Computed values

| Crystal | Space group | System | Method | Remark | Result |
|---|---|---|---|---|---|
| (11-20) TaSi3C4 surface | P3m1 | 4.7 Å film | RPBE | doubtful: it includes the strain energy of another functional's geometry | surface energy γ 2.14 J m-2 |
| Hg4Se3S | P-43m | - | Stillinger-Weber (force field) | - | V/N 27.4 A^3/atom |
| (100) gamma-P3N5 surface | Imm2 | 6.5 Å film | GGA-PBEsol | - | E_vac − E_F 6.55 eV |
| Al3AsP2 | P3m1 | neutral aluminum on the phosphorus site (site 2 of 2), 24-atom cell, from the pure elements | AM05 | doubtful: it includes the strain energy of another functional's geometry | defect formation energy 4.00 eV |